DFT results

1. InGaZnO4 (amorphous), Zn atom (bonded to 4 O at 1.94 to 1.99 Å), defect-free, quenched sample 7: r²SCAN with semicore states (remark: such values missed their lab check; a learned potential made the glass) ⁶⁷Zn quadrupole coupling C_Q (eQV_zz/h) 17.5 MHz